Simulation summary

Task: estimate the r²SCAN+rVV10 result for a surface Ru atom (bonded to O and 9 Ru, and to Si of the adsorbate; 1.2 Å below the adsorbate-free surface's top heavy atom; one of 2 alike) beside reacted Si2Cl6 (split into Cl4Si2 (on O and Ru) and 2 × Cl (on Ru)) on Ru(0001)-(2×2) with 0.25 ML of O in hcp sites (0.99 nm⁻² coverage) (remark: other products may be lower).
Answer: bond length Ru-O 2.30 Å, shortest bond length Ru-Ru 2.58 Å, longest bond length Ru-Ru 2.71 Å and bond length Ru-Si (to the adsorbate) 2.67 Å